DFT results

Compound, System, Functional, Remark, "d_min(H–Al), adsorbate H to surface Al [Å]", "d_min(H–Ti), adsorbate H to surface Ti [Å]"
atomic H adsorbed on Al-terminated γ-TiAl(110) precovered with 11.0 Cl per nm², 1.37 nm² of surface per periodic cell, rev-vdW-DF2, the surface itself rearranges; the layer rearranges into a lower form than its reference; the layer has a lower arrangement that the search missed; may include a further rebuilding of the surface; the layer is metastable, 1.86, 1.87